Computed values

ordered PbS₀.₅Se₀.₅ (100) (P4/nmm), d_slab = 8.5 Å by PET-OMat-S (machine-learned potential) → surface energy 0.22 J/m2
ordered In₀.₂₅Ga₀.₇₅S (P3m1), neutral vacant sulfur site (site 2 of 4), simulation box of 32 atoms by r²SCAN+D3(BJ) → theoretical gap between filled and empty levels 0.612 eV
ordered Ga₀.₅Al₀.₅As₀.₂₅Sb₀.₇₅ (Pm) by DFT-r2SCAN → theoretical widest gap near the Fermi level 0.529 eV, theoretical gap between filled and empty levels 0.529 eV
C54 titanium disilicide, neutral titanium-on-silicon antisite defect, 36-atom supercell, Si-rich conditions by DFT-PBEsol → formation energy 3.15 eV
ordered Ga₀.₅Al₁.₅O₃ (R3), lead-on-gallium substitution, 1 out of 4 by DFT-r2SCAN → net spin moment of the cell 1 μB, largest spin moment on one atom 0.249 μB
Mg5HgSSe5 (Cm) by DFT-PBEsol → formation energy -1.07 eV/atom
TaPtAl₂ (010) (Pmc2₁), d_slab = 5.7 Å by DFT-r2SCAN (remark: doubtful: it includes the strain energy of another functional's geometry) → surface energy 2.34 J/m2
ordered CaGeSe₁.₅Te₁.₅ (010) (Cm), d_slab = 9.6 Å by DFT-PBEsol → ionization potential 4.80 eV